LAK on r2SCAN geometries gives an O atom (bonded to 3 In and 1 Zn; 2.96 Å from the defect) at an O vacancy holding one H (charge +1; as H on metal; the missing O was bonded to 3 In and 1 Ga; nearest metals Ga at 1.9 Å, In at 2.3 Å, In at 2.4 Å, In at 2.5 Å and In at 3.0 Å) in InGaZnO4 in a low-density amorphous state at 5.53 g/cm³ (remark: such values missed their lab check; a learned potential made the glass; the sign means little, as η is near 1) a quadrupole coupling C_Q of ¹⁷O of -1.67 MHz.